Compound	System	Theory	Remark	Segregation energy from substitutional solution in bulk molybdenum (negative when the solute is bound) [eV]
Ar at the (530)[001] Σ17 symmetric tilt GB in bcc Mo	Mo substitutional site, 0.6 Å off the boundary plane, 1 solute/0.87 nm²	r2SCAN	this method missed its lab check; the solute relaxes over 1 Å off that site	-1.96